dimerized Si(100)-(2×1) with one terminal Si-H bond per dimer atom, etch step (*Si)2(*SiH)Si• + CH3F(g) → (*Si)2(*SiH)SiF + CH3(g) (the dangling bond taking F from CH3F), 1.18 nm² slab model by RPBE//r2SCAN+rVV10 (remark: not checked against measurements) => pre-reaction adsorption energy (negative = favorable) 0.17 eV, E$_{rxn}$ (non-interacting products minus non-interacting reactants) -0.77 eV, ΔE$_{rxn}$ from isolated reactants to adsorbed products (before desorption) -0.65 eV, energy required to desorb the volatile reaction product -0.12 eV
fluorinated wurtzite ZnO(10-10), with 11.9 F per nm², ligand transfer F* + Zn(acac)2 → acac* + ZnF(acac), which hands acac to a top Zn atom (originally bonded to 4 F and 1 O), 1.34 nm² cell by HSE06-D3(BJ)//r2SCAN+rVV10 (remark: not checked against measurements; the surface is metastable, as it has a lower form) => pre-reaction adsorption energy, negative for a bound state -1.50 eV, energy of the separated products relative to the separated reactants 0.14 eV, energy of reaction from the isolated reactants to the adsorbed products, without desorption -1.64 eV, reaction energy of the product desorption step 1.78 eV, overall reaction energy for the lowest-energy surface structure found, separated reactants to separated products -0.08 eV
hydroxylated bixbyite Y2O3(111), with 3.1 bridging OH per nm², reaction O-H* + TiCl4 → O-TiCl3* + HCl (first ligand exchange), 1.94 nm² cell by ωB97M-V//r2SCAN+rVV10 (remark: not checked against measurements) => adsorption energy prior to reaction, negative for binding -3.29 eV, reaction energy from separated reactants to separated products, best site found -2.14 eV, energy of reaction from isolated reactants to adsorbed products, before any product desorbs -2.46 eV
dimerized Ge(100)-(2×1) with one terminal Ge-H bond per dimer atom, etch step (*Ge)2(*GeH)GeF + HCl(g) → (*Ge)2GeClF + *GeH2 (HCl breaking the Ge-Ge dimer bond), 1.28 nm² slab model by r2SCAN+rVV10 (remark: not checked against measurements) => pre-reaction adsorption energy (negative = favorable) -0.42 eV
bare α-MoO3(010), ligand transfer O* + WOF4 → O-WOF3* + F*, which hands F to a top Mo atom (originally bonded to 6 O), 1.29 nm² cell by r2SCAN+rVV10 (remark: not checked against measurements; the slab may be too thin) => pre-reaction adsorption energy, negative for a bound state -0.68 eV, energy change from the separated reactants to the product 0.12 eV, reaction energy ΔE = E(product) − E(separated reactants), most favorable site found -0.06 eV
hydroxylated monoclinic HfO2(-111), with 2.3 terminal OH and 2.3 bridging OH per nm², reaction O-H* + ZnCl2 → O-ZnCl* + HCl (first ligand exchange), 1.31 nm² cell by rev-vdW-DF2//r2SCAN+rVV10 (remark: not checked against measurements) => adsorption energy prior to reaction (negative values indicate binding) -2.12 eV, E$_{rxn}$ (non-interacting reactants to non-interacting products) 0.51 eV, overall reaction energy at the most favourable site found (isolated reactants → isolated products) 0.01 eV, E(adsorbed products before desorption) − E(separated reactants) -0.10 eV, energy cost of releasing the product molecule from the surface into the gas phase 0.61 eV
β-Si$_{3}$N$_{4}$(0001) surface terminated with 6.0 F and 6.0 NH per nm², ligand transfer F* + Hhfac → hfac* + HF, which hands hfac to a top Si atom (originally bonded to 3 N and 1 F), A = 1.50 nm² per surface cell by HSE06-D3(BJ)//r2SCAN+rVV10 (remark: not checked against measurements) => pre-reaction adsorption energy, negative for a bound state -0.51 eV, energy of reaction from the isolated reactants to the adsorbed products, without desorption 0.45 eV, overall reaction energy for the lowest-energy surface structure found, separated reactants to separated products 0.63 eV
amorphous SiO$_{2}$ (4.1 F nm⁻²), ligand transfer F* + BBr3 → Br* + BFBr2, which hands Br to a top Si atom (originally bonded to 3 O and 1 F), A = 1.45 nm² per surface cell by ωB97M-V//r2SCAN+rVV10 with a CCSD(T) cluster correction (remark: not checked against measurements; one patch of a glass that a learned potential made; the surface is metastable, as it has a lower form) => pre-reaction adsorption energy, negative for a bound state -0.54 eV, energy of the separated products relative to the separated reactants 0.03 eV, energy of reaction from the isolated reactants to the adsorbed products, without desorption -0.39 eV, reaction energy of the product desorption step 0.42 eV
adsorbate-free GaN(10-10), etch step PF3(g) → F (on 1 Ga) + PF2 (on 1 Ga and 1 N), with the surface's Ga-N formed, and Ga-N parted (PF3 breaking its P-F bond), 0.99 nm² slab model by r2SCAN+rVV10 (remark: not checked against measurements; the adsorbed state is a chemically bound adduct; the path starts from an adduct) => pre-reaction adsorption energy (negative = favorable) -0.79 eV
(110) face of GaP, otherwise bare, reaction H2(g) + Cl* → H* + HCl(g) (exchange with a surface group; the molecule's H atom bonds to the surface group's Cl atom, and the rest of the molecule stays on the surface) at a surface Ga atom, one P neighbour carrying H, 1.25 nm² slab cell by rev-vdW-DF2//r2SCAN+rVV10 (remark: not checked against measurements; includes a rearrangement of the surface; that state lies past the path's highest saddle) => adsorption energy prior to reaction (negative values indicate binding) -0.11 eV
ScF$_{3}$ (100) facet at its site of sixfold coordination, ligand transfer F* + BCl3 → Cl* + BFCl2, which hands Cl to a top Sc atom (originally bonded to 6 F), A = 1.62 nm² per surface cell by RPBE//r2SCAN+rVV10 (remark: not checked against measurements) => pre-reaction adsorption energy, negative for a bound state 0.03 eV, energy of the separated products relative to the separated reactants -0.22 eV, energy of reaction from the isolated reactants to the adsorbed products, without desorption -0.50 eV, reaction energy of the product desorption step 0.28 eV
fivefold-coordinated site on the α-AlF$_{3}$ (01-12) surface, ligand transfer F* + B(CH3)3 → CH3* + BF(CH3)2, which hands CH3 to a top Al atom (originally bonded to 5 F), A = 1.92 nm² per surface cell by ωB97M-V//r2SCAN+rVV10 (remark: not checked against measurements) => pre-reaction adsorption energy, negative for a bound state -0.71 eV, energy of the separated products relative to the separated reactants 1.19 eV, energy of reaction from the isolated reactants to the adsorbed products, without desorption -0.18 eV, reaction energy of the product desorption step 1.37 eV
clean amorphous Al$_{2}$O$_{3}$ surface, ligand transfer O* + BBr3 → O-BBr2* + Br*, which hands Br to a top Al atom (originally bonded to 3 O), A = 1.11 nm² per surface cell by ωB97M-V//r2SCAN+rVV10 (remark: not checked against measurements; one patch of a glass that a learned potential made) => pre-reaction adsorption energy, negative for a bound state -2.34 eV, energy change from the separated reactants to the product -3.10 eV
hydroxylated rutile SnO$_{2}$(110) with 4.7 terminal OH and 4.7 bridging OH per nm², reaction O-Sn(iPr)(NMe2)2* + H2O → O-Sn(iPr)(NMe2)(OH)* + HNMe2 (co-reactant's ligand exchange; following O-H* + Sn(iPr)(NMe2)3 → O-Sn(iPr)(NMe2)2* + HNMe2; the grafted Sn is bonded to one O of the surface), lateral cell area of 1.29 nm² by HSE06-D3(BJ)//r2SCAN+rVV10 (remark: not checked against measurements; sensitive to the slab's thickness) => adsorption energy prior to reaction, negative for binding -0.65 eV
hydroxylated In$_{2}$O$_{3}$ (bixbyite) (111), 3.4 bridging OH/nm^2, reaction O-H* + InCp → O-In* + CpH (first ligand exchange), lateral cell area of 1.78 nm² by RPBE//r2SCAN+rVV10 (remark: not checked against measurements; a bond of the adsorbed molecule has already changed) => adsorption energy prior to reaction, negative for binding -0.56 eV
adsorbate-free GaAs(111)A in its (2×2) phase, reaction CCl4(g) → CCl3* + Cl* (dissociative adsorption; CCl3 goes to the As atom and Cl to the Ga atom) at two bonded surface atoms (bare Ga and bare As), lateral cell area of 1.66 nm² by r2SCAN+rVV10 (remark: not checked against measurements) => adsorption energy prior to reaction, negative for binding -0.42 eV, energy change on going from the separated reactants to the product -0.81 eV
clean AlAs(001)-c(4×4)β, reaction Al(CH3)3(g) → Al(CH3)2* + CH3* (dissociative adsorption) at the two atoms of one dimer (bare As and bare As), the dimer is the middle one of its block, 1.28 nm² cell by HSE06-D3(BJ)//r2SCAN+rVV10 (remark: not checked against measurements) => adsorption energy prior to reaction (negative values indicate binding) -0.81 eV, relative energy of the product (non-interacting reactants taken as zero) -1.45 eV
bare Al(111) facet, reaction H2 → H* + H* (dissociative adsorption), lateral cell area of 1.10 nm² by rev-vdW-DF2//r2SCAN+rVV10 (remark: not checked against measurements) => adsorption energy prior to reaction, negative for binding -0.04 eV, energy change on going from the separated reactants to the product 0.43 eV
H-saturated diamond(111) surface with each top C bearing one H, etch step (*C)3CH + Br(g) → (*C)3C• + HBr(g) (Br• taking H), A = 0.88 nm² per surface cell by HSE06-D3(BJ)//r2SCAN+rVV10 (remark: not checked against measurements; its electronic state is in doubt; the gas has taken charge in one state, which semilocal DFT tends to put too low; without the halogen atom's spin-orbit coupling) => pre-reaction adsorption energy, negative for a bound state -0.66 eV
fluorinated anatase TiO$_{2}$(001) slab, terminal F density 4.7 nm⁻², etch step HCl(g) → Cl (on 1 Ti) + H (on 1 O), with the surface's Ti-F formed (HCl splitting its H-Cl bond, starting over Ti and O), A = 1.28 nm² per surface cell by r2SCAN+rVV10 (remark: not checked against measurements) => pre-reaction adsorption energy, negative for a bound state -0.27 eV, energy change from the separated reactants to the product -0.68 eV
2×2 In adatom structure of clean InN(0001), reaction B(C2H5)3(g) → B(C2H5)2* + C2H5* (dissociative adsorption; B(C2H5)2 goes to the In adatom and C2H5 to the In rest atom) at an adatom and the nearest rest atom (bare In and bare In), lateral cell area of 1.30 nm² by RPBE//r2SCAN+rVV10 (remark: not checked against measurements; its electronic state is in doubt; the path was followed in a higher electronic state; the surface has already gained unpaired spins) => adsorption energy prior to reaction, negative for binding 0.47 eV
bare Ag(111) facet, reaction MoCl5 → MoCl4* + Cl* (dissociative adsorption), lateral cell area of 1.15 nm² by r2SCAN+rVV10 (remark: not checked against measurements) => adsorption energy prior to reaction, negative for binding -3.13 eV, energy change on going from the separated reactants to the product -3.27 eV
amorphous Ta$_{2}$O$_{5}$ with a surface OH concentration of 4.7 per nm², reaction O-Zr(NMe2)3* + H2O → O-Zr(NMe2)2(OH)* + HNMe2 (co-reactant's ligand exchange; following O-H* + Zr(NMe2)4 → O-Zr(NMe2)3* + HNMe2; the grafted Zr is bonded to two O and one OH of the surface), lateral cell area of 1.27 nm² by r2SCAN+rVV10 (remark: not checked against measurements; one patch of a glass that a learned potential made; the reference surface relaxed to a lower form; the starting fragment isn't quite the equation's) => adsorption energy prior to reaction, negative for binding -0.79 eV, reaction energy from separated reactants to separated products, best site found -0.69 eV
4H-SiC(000-1) with a monolayer of H (one on each outermost C atom), etch step (*Si)3CH + H(g) → (*Si)2CH2 + *Si• (H• breaking the C-Si back bond, from the C side), 0.98 nm² slab model by r2SCAN+rVV10 (remark: not checked against measurements; on the hexagonally stacked one of this polytype's two terraces) => pre-reaction adsorption energy (negative = favorable) -0.08 eV, E$_{rxn}$ (product minus isolated reactants) 0.38 eV
otherwise uncovered (110) surface of InAs, reaction AsH3(g) + Cl* → AsH2* + HCl(g) (exchange with a surface group; the molecule's H atom bonds to the surface group's Cl atom, and the rest of the molecule stays on the surface) at a surface In atom, neighbouring As atom carrying H, lateral cell area 1.57 nm² by r2SCAN+rVV10 (remark: not checked against measurements) => adsorption energy prior to reaction, negative for binding -0.59 eV, reaction energy with both reactants and products at infinite separation 0.81 eV
otherwise H-passivated Ge(001)-2×1 surface, reaction Si2H6(g) → SiH3* + SiH3* (dissociative adsorption; SiH3 goes to the Ge atom and SiH3 to the Sn atom) at neighbouring atoms of two dimers in one row (bare Ge and bare Sn), lateral cell area of 2.56 nm² by r2SCAN+rVV10 (remark: not checked against measurements) => adsorption energy prior to reaction, negative for binding -0.49 eV, energy change on going from the separated reactants to the product -2.00 eV
bare rutile GeO2(110), etch step CHF3(g) → CHF2 (on 1 O) + F (on 1 Ge) (CHF3 breaking its C-F bond), 1.07 nm² cell by RPBE//r2SCAN+rVV10 (remark: not checked against measurements; sensitive to the slab's thickness) => pre-reaction adsorption energy (negative = favorable) 0.18 eV, E$_{rxn}$ (product minus isolated reactants) -0.54 eV
(100) surface of Si$_{0.5}$Ge$_{0.5}$ whose dimers each carry OH on silicon and H on germanium, on alternate sides of the row, etch step (*Ge)2(*GeH)Si(OH) + HCl(g) → (*Ge)(*GeH)SiCl(OH) + *GeH (HCl breaking the Si-Ge back bond), Si center, neighbors before reaction O (1.66 Å), Ge (2.38 Å), Ge (2.39 Å) and Ge (2.46 Å), scission of the 2.39 Å bond, 1.22 nm² cell by r2SCAN+rVV10 (remark: not checked against measurements; one random arrangement of the alloy) => pre-reaction adsorption energy (negative = favorable) -0.50 eV, E$_{rxn}$ (product minus isolated reactants) -0.48 eV
bare (010) surface of β-Ga$_{2}$O$_{3}$, ligand transfer O* + BF3 → O-BF2* + F*, which hands F to a top Ga atom (originally bonded to 3 O), A = 1.37 nm² per surface cell by ωB97M-V//r2SCAN+rVV10 (remark: not checked against measurements; the surface is metastable, as it has a lower form) => pre-reaction adsorption energy, negative for a bound state -2.53 eV, energy change from the separated reactants to the product -2.84 eV
InF$_{3}$ (01-12), ligand transfer F* + Si(CH3)3(NMe2) → NMe2* + SiF(CH3)3, which hands NMe2 to a top In atom (originally bonded to 6 F), A = 1.17 nm² per surface cell by rev-vdW-DF2//r2SCAN+rVV10 (remark: not checked against measurements) => pre-reaction adsorption energy, negative for a bound state -0.90 eV, energy of the separated products relative to the separated reactants -0.84 eV, energy of reaction from the isolated reactants to the adsorbed products, without desorption -0.70 eV
BaF$_{2}$ (111), ligand transfer F* + Hacac → acac* + HF, which hands acac to a top Ba atom (originally bonded to 7 F), A = 1.48 nm² per surface cell by RPBE//r2SCAN+rVV10 (remark: not checked against measurements) => pre-reaction adsorption energy, negative for a bound state 0.07 eV, energy of the separated products relative to the separated reactants 1.03 eV, energy of reaction from the isolated reactants to the adsorbed products, without desorption 0.56 eV, reaction energy of the product desorption step 0.48 eV
MgF$_{2}$ (110), ligand transfer F* + GeCl4 → Cl* + GeFCl3, which hands Cl to a top Mg atom (originally bonded to 5 F), A = 1.58 nm² per surface cell by HSE06-D3(BJ)//r2SCAN+rVV10 (remark: not checked against measurements) => pre-reaction adsorption energy, negative for a bound state -0.84 eV